According to HSE06 ΔSCF on r²SCAN+rVV10 geometries, a C atom (in C6H19HfN4; bonded to 3 H and C; one of 2 alike) of the adsorbed product of the step O-Hf(NEtMe)3* + N2H4 → O-Hf(NEtMe)2(NHNH2)* + HNEtMe (earlier: Hf(NEtMe)4 binds at O-H and loses NEtMe as HNEtMe) on (101) surface of α-cristobalite SiO2 with a single-silanol density of 4.9 nm⁻² (0.61 nm⁻² coverage) (remark: its lab check passed, but had no case like this; the product may have lower forms) has a C 1s binding energy (referenced to the vacuum level of the adsorbate-free surface, calibrated to one measured line) of 289.96 eV.